DFT results

crystal; space group; case; theory; remark; result
WSTe; -; freestanding sheet; DFT (r2SCAN); doubtful; IP 5.86 eV
NaLiTe; P4/nmm; (100) surface, 11.2 Å film; GW (G0W0 from r2SCAN); -; calculated energy gap 3.80 eV
Mo2N3; Cm; -; DFT (r2SCAN); -; "unit-cell parameter a 4.990 Å; unit-cell edge length b 8.587 Å; length of lattice vector c 5.315 Å; volumetric mass density 7.193 g/cc; average nearest-neighbor distance ⟨d_NN⟩ 2.036 Å; conventional unit cell angle β 108.4 °"
WRh3; Pmmn, No. 59; (001) facet, t_film = 9.5 Å; hybrid DFT (HSE06); -; electronic density of states near the Fermi level (within about 0.2 eV) 0.654 states/eV per atom